{"compound": "ordered Cd0.5Zn0.5Te", "space_group": "No. 156", "system": "-3% uniaxial strain parallel to [11-20]", "method": "PBE", "wavenumber of the lowest-lying optical phonon at the Brillouin zone centre (negative if imaginary) [cm-1]": 30.57}
{"compound": "HfSnS2Se2", "system": "two-dimensional structure, uniaxial strain εyy = +1%, y in-plane and ⊥ shortest lattice vector", "method": "HSE06", "theoretical Eg^dir [eV]": 1.230}